First-principles data

| Crystal | Symmetry | Theory | Remark | Net moment [μB per atom] |
|---|---|---|---|---|
| Nd₂O₆W | No. 19 | r2SCAN+U | 4f moments left out | 0.00 |
| ZnBeTe2 | I-42d | HSEsol | - | 0.00 |
| GeIn₂Se₂Si | No. 160 | HSE06+D3 | - | 0.00 |
| Hf₃Mg₂N₅ | No. 166 | DFT (r2SCAN) | - | 0.00 |
| AuS | C2/m | DFT (r2SCAN) | - | 0.00 |
| Mg4W2O9 | C2/c | r2SCAN+U | the magnetic order is undecided | 0.13 |
| MnAlAsSe | R3m | DFT (r2SCAN) | - | 0.00 |
| AgAsGa₂S₂ | No. 186 | DFT (r2SCAN) | - | 0.00 |